According to r²SCAN+U, chromium oxide (Cr5O12) (space group Pbcn) has an average Bader volume of Cr of 7.4 Å^3 and an average Bader volume of O of 13.8 Å^3.
At the r²SCAN level, the Sc-Nb-Ga compound Sc2NbGa3 (space group Cmmm) shows an average Bader volume of Sc of 11.6 Å^3, an average Bader volume of Nb of 18.6 Å^3 and an average Bader volume of Ga of 21.2 Å^3.
According to r²SCAN+U, strontium titanium fluoride (SrTiF5) (space group C2/c) has an average Bader volume of Sr of 16.5 Å^3, an average Bader volume of Ti of 8.2 Å^3 and an average Bader volume of F of 13.6 Å^3.
At the r²SCAN+rVV10 level, lanthanum bismuth antimonide (La8Bi3Sb3) (space group C2) shows an average Bader volume of La of 26.2 Å^3, an average Bader volume of Bi of 43.5 Å^3 and an average Bader volume of Sb of 42.0 Å^3.
According to r²SCAN, YCo2Al2 (space group I4/mmm) has an average Bader volume of Y of 15.3 Å^3, an average Bader volume of Co of 23.1 Å^3 and an average Bader volume of Al of 9.8 Å^3.
According to r²SCAN, the Mo-Mn-Ir compound MoMn4Ir (space group F-43m) has an average Bader volume of Mo of 14.7 Å^3, an average Bader volume of Mn of 10.6 Å^3 and an average Bader volume of Ir of 19.3 Å^3.
According to r²SCAN, pyrite-type NiS2 (space group Pa-3) has an average Bader volume of Ni of 10.4 Å^3 and an average Bader volume of S of 17.9 Å^3.
At the r²SCAN level, the Ti-Rh-Sn compound Ti5Rh6Sn (space group Immm) shows an average Bader volume of Ti of 9.8 Å^3, an average Bader volume of Rh of 19.4 Å^3 and an average Bader volume of Sn of 15.6 Å^3.
At the r²SCAN level, hafnium titanium carbide (HfTi5C6) (space group C2/m) shows an average Bader volume of Hf of 10.5 Å^3, an average Bader volume of Ti of 7.9 Å^3 and an average Bader volume of C of 12.8 Å^3.
According to r²SCAN, CaScSn6 (space group P4/mmm) has an average Bader volume of Ca of 14.3 Å^3, an average Bader volume of Sc of 13.5 Å^3 and an average Bader volume of Sn of 29.2 Å^3.
According to r²SCAN+rVV10, LiBi2Cl7 (space group P-1) has an average Bader volume of Li of 4.2 Å^3, an average Bader volume of Bi of 20.3 Å^3 and an average Bader volume of Cl of 31.9 Å^3.
At the r²SCAN+rVV10 level, lithium bismuth iodide (LiBiI4) (space group P2/m) shows an average Bader volume of Li of 4.2 Å^3, an average Bader volume of Bi of 24.2 Å^3 and an average Bader volume of I of 48.7 Å^3.
At the r²SCAN level, the Ca-Cu-Zn compound Ca3Cu2Zn9 (space group Immm) shows an average Bader volume of Ca of 13.8 Å^3, an average Bader volume of Cu of 17.1 Å^3 and an average Bader volume of Zn of 19.1 Å^3.
According to r²SCAN, the Nb-Ir compound Nb5Ir (space group Cmmm) has an average Bader volume of Nb of 16.2 Å^3 and an average Bader volume of Ir of 22.3 Å^3.
At the r²SCAN+U+rVV10 level, BrITi (space group Pmn21) shows an average Bader volume of Ti of 13.2 Å^3, an average Bader volume of I of 44.7 Å^3 and an average Bader volume of Br of 35.5 Å^3.
According to r²SCAN+rVV10, C7H11NO5 (space group P-1) has an average Bader volume of C of 8.7 Å^3, an average Bader volume of H of 3.8 Å^3, an average Bader volume of O of 17.9 Å^3 and an average Bader volume of N of 10.9 Å^3.
According to r²SCAN+rVV10, strontium palladium antimonide (SrPdSb3) (space group Pbcm) has an average Bader volume of Sr of 19.9 Å^3, an average Bader volume of Pd of 19.1 Å^3 and an average Bader volume of Sb of 31.2 Å^3.
At the r²SCAN+rVV10 level, C16H18Cu3N2O18P4 (space group P-1) shows an average Bader volume of N of 13.3 Å^3, an average Bader volume of H of 4.3 Å^3, an average Bader volume of Cu of 11.8 Å^3, an average Bader volume of C of 9.2 Å^3, an average Bader volume of P of 3.5 Å^3 and an average Bader volume of O of 16.0 Å^3.
According to r²SCAN+rVV10, C13H16N2O4 (space group P-1) has an average Bader volume of C of 8.9 Å^3, an average Bader volume of H of 6.5 Å^3, an average Bader volume of O of 15.2 Å^3 and an average Bader volume of N of 12.3 Å^3.
According to r²SCAN, the Sc-Ag-Au compound ScAg3Au (space group Cm) has an average Bader volume of Sc of 10.9 Å^3, an average Bader volume of Ag of 18.5 Å^3 and an average Bader volume of Au of 22.2 Å^3.
At the r²SCAN level, tin iridium telluride (SnIrTe) (space group P21) shows an average Bader volume of Sn of 20.9 Å^3, an average Bader volume of Ir of 21.8 Å^3 and an average Bader volume of Te of 25.4 Å^3.
At the r²SCAN level, manganese titanium sulfide (Mn4TiS8) (space group R-3m) shows an average Bader volume of Mn of 9.8 Å^3, an average Bader volume of Ti of 9.1 Å^3 and an average Bader volume of S of 24.2 Å^3.
According to r²SCAN, the Sc-Hf compound Sc3Hf (space group Pmm2) has an average Bader volume of Sc of 17.0 Å^3 and an average Bader volume of Hf of 43.6 Å^3.
According to r²SCAN+rVV10, AsS (arsenic monosulfide) (space group P212121) has an average Bader volume of As of 24.7 Å^3 and an average Bader volume of S of 30.1 Å^3.